Calculated properties

formula	space group	method	remark	result
NaGaBi	C2/m	DFT (r2SCAN)	-	atomic volume 29 A^3/atom
TaTi2C	Cmmm	vdW-DF-C09	-	calculated E_gap 0.0 eV
SnTi3S8	R-3m	GFN1-xTB (tight binding)	doubtful: it relaxed to a cell whose proportions differ from the given one's by over 8%	lowest Γ-point phonon frequency excluding acoustic modes (imaginary reported as negative) 63.43 cm^-1
MgZnO2	P3m1	DFT (r2SCAN)	doubtful: it includes the strain energy of another functional's geometry	total energy with respect to the C2/m structure 3.36 meV/atom